Simulation summary

- Hg2STe in P-4m2, +3% biaxial strain in the (001) plane, other dimensions held: DFT-HSE06 calculated band gap 0.00 eV
- sulfur(VI) oxide in No. 14, (010) in-plane biaxial strain of +1%: evGW@r²SCAN calculated band gap 10.34 eV
- YGaSe3 in No. 160, lattice fixed to that of YInSe3: SCAN0 calculated band gap 1.66 eV
- CdHgZn5S7 in No. 160: DFT-HSE06 calculated band gap 1.97 eV
- Cd4SeS3 in No. 215: DFT-HSE06 calculated band gap 1.92 eV
- Ta8AlGaGe2 in P422: DFT-PBEsol calculated band gap 0.00 eV
- Ga5PSb4 in No. 160, lattice fixed to that of In5PSb4: DFT-PBEsol calculated band gap 0.00 eV
- RbMgCsF4 in No. 107: DFT-PBEsol calculated band gap 6.17 eV
- Rh2ZnIn in No. 123: HSE12s calculated band gap 0.00 eV
- CaZn3S2Se2 in No. 160: DD-r²SCANH calculated band gap 2.82 eV
- B3N2P in No. 21: HLE17 calculated band gap 2.39 eV
- ZnAl2Te4 in P-42m: mTASK calculated band gap 2.87 eV
- MoWSi4 in No. 65: DFT-HSE06 calculated band gap 0.00 eV
- KRhF6 in No. 148, at a pressure of 5 GPa: DFT (LDA) calculated band gap 0.00 eV
- AuCu2SbS4 in No. 121, +1% [001] uniaxial strain: HSEsol (remark: doubtful) calculated band gap 0.48 eV
- Ba3Sr5Ge16 in Pm: DFT-PBEsol (remark: doubtful: the cells may differ in a second way, such as a distortion that only some of them made, so their differences needn't come from the stated change) calculated band gap 0.31 eV
- AlZr3 in P-6m2, on the lattice of MgZr3: HISS+SOC calculated band gap 0.00 eV; vs observed: unstrained AlZr3 (Pm-3m): band gap = 0 eV (a metal, no gap)
- Ti8Fe3Ni in No. 89, lattice fixed to that of Zr8Fe3Ni: mBEEF calculated band gap 0.00 eV
- In2Si4O11 in No. 2: sX-LDA calculated band gap 3.66 eV
- Zr2MoCN in No. 5: HSE12s calculated band gap 0.00 eV
- VWS2Te2 in No. 156: HSE12 calculated band gap 0.00 eV
- AgNi5 in No. 47, lattice fixed to that of AgCu5: DFT-HSE06 calculated band gap 0.00 eV
- AgHg2BSe4 in No. 82, (001) in-plane biaxial strain of -0.8%: LC-ωPBE calculated band gap 5.08 eV
- CaCd2As2 in I4/mmm: rMGGAC (remark: doubtful: the run may have ended in a false, metastable or unconverged electronic or spin state) calculated band gap 0.23 eV
- Cu4Ag4Ge in No. 139: DFT-r2SCAN calculated band gap 0.00 eV
- NaCl-type magnesium telluride, (001) in-plane biaxial strain of +1.5%: r²SCANh calculated band gap 1.25 eV; vs observed: unstrained MgTe (phase not stated): band gap = 3.5 eV (approximate value)
- Hf6TaNbAl4 in C2/m: HSEsol calculated band gap 0.00 eV
- ditin trioxide in No. 14, lattice fixed to that of Pb2O3: ωB97X calculated band gap 6.40 eV
- V4Pt in No. 166: PBEsol+DMFT calculated band gap 0.00 eV
- Ba3Sr3P3ICl2 in No. 8, (001) in-plane biaxial strain of -3.6%: DFT-HSE06 calculated band gap 1.95 eV
- V2Pt3Zn in No. 123: PBEsol+SOC calculated band gap 0.00 eV
- WMo2Cr in No. 216, (001) in-plane biaxial strain of -0.75%: sX-LDA calculated band gap 0.00 eV